Computed values

- Al5Sb3Te3 (Pmm2): r2SCAN+rVV10 upper limit of the phonon spectrum 367 1/cm, highest LO phonon frequency at Γ 365 1/cm, arithmetic mean of the phonon frequencies 187 1/cm, Debye temp. (from avg. phonon frequency) 358 K, width of the largest phonon bandgap 87 1/cm, ZPE 34.7 meV atom⁻¹
- monoclinic Mn$_{2}$PdO$_{6}$ (C2/m): r2SCAN+U+rVV10 upper limit of the phonon spectrum 677 1/cm, highest LO phonon frequency at Γ 670 1/cm, arithmetic mean of the phonon frequencies 436 1/cm, Debye temp. (from avg. phonon frequency) 836 K, width of the largest phonon bandgap 22 1/cm, ZPE 81.1 meV atom⁻¹